{"formula": "W2FePt", "sg": "P4/mmm", "xc": "r2SCAN meta-GGA", "enthalpy of formation [eV/atom]": 0.02}
{"formula": "Br6K4Ni", "sg": "R-3c", "xc": "r2SCAN+U+rVV10", "enthalpy of formation [eV/atom]": -1.61}